When neutral Nb on the W site (Nb_W) in TaNb2WP4 (Pmm2) (32-atom cell) is calculated with GAM, the density of states N(E) averaged over approximately EF ± 0.4 eV is 0.322 states/eV per atom.
When a neutral vacancy on the Cu sublattice (V_Cu) in AuCu2Zn (P4/mmm) (32-atom cell) is calculated with HSE, the density of states N(E) averaged over approximately EF ± 0.4 eV is 0.240 states/eV per atom.
When Fe2CrMn (Immm) is calculated with GGA-PBEsol, the cell volume per atom is 10.8 Å³ per atom.
We ran r²SCAN on a neutral Pd vacancy (site 2 of 3) in La2Pd4Zn3In (P-4m2) (30-atom cell) and found that its density of states N(E) averaged over approximately EF ± 0.4 eV is 0.571 states/eV per atom.
When Pb5CdSe6 (C2/m) is calculated with DFT-LDA, the calculated bandgap energy is 0.70 eV.
We ran GGA-PBEsol on ordered In0.25Ga0.75As0.5Sb0.5 (Cm) and found that its bulk elastic modulus is 55 GPa.
When a neutral S interstitial in ScPd5S (P4/mmm) (28-atom cell) is calculated with r²SCAN, the max. displacement of host atoms is 1.686 angstrom.
When ScInTiZnN (Pmmm) is calculated with HSE, the density of states N(E) averaged over approximately EF ± 0.4 eV is 0.418 states/eV per atom.
We ran GGA-PBEsol on Pb substituting for Al (site 3 of 3) in InGaAl2P4 (P-4m2) (1 in 8) (remark: doubtful) and found that its substitution energy E_sub is 2.40 eV.
When the ordered Sc0.5In0.5N (010) surface (Pmc21) (6.1 Å film) is calculated with DFT-LDA (remark: doubtful: it includes the strain energy of another functional's geometry), the surface energy is 1.36 J m⁻².
We ran MS-B86bl on the Pd2AgSn2 (10-10) surface (P-3m1) (11.8 Å film) and found that its density of states N(E) averaged over approximately EF ± 0.2 eV is 0.389 states/eV per atom.
When the Al2SiSe (110) surface (I-42d) (4.0 Å film) is calculated with r²SCAN+D3(BJ), the calculated bandgap energy is 1.62 eV.